Simulation summary

Crystal	Symmetry	System	Functional	Remark	Result
WMoSe4	Pmma	sheet, 3 layers	PBE+D3(BJ)	-	average nearest-neighbour interatomic distance 2.530 angstrom; geometric thickness (center to center of the outermost atoms) 16.15 angstrom; average interlayer spacing 6.393 angstrom
FeB-type HfSi	Pnma	(1 0 0) slab, 13.7 Å slab	DFT-LDA	doubtful: it includes the strain energy of another functional's geometry	surface energy σ 2.89 J/m^2
Pt₃S₂Se₄	P-3m1	neutral antisite Pt on the Se sublattice (PtSe) (site 2 of 2), 36-atom cell, chemical potentials of the pure elements	r²SCAN+D3(BJ)-ATM	doubtful: it includes the strain energy of another functional's geometry	formation enthalpy 0.87 eV
Zr₂CN	P4/mmm	(1 1 0) slab, 4.7 Å slab	GGA-PBE	-	surface energy σ 1.56 J/m^2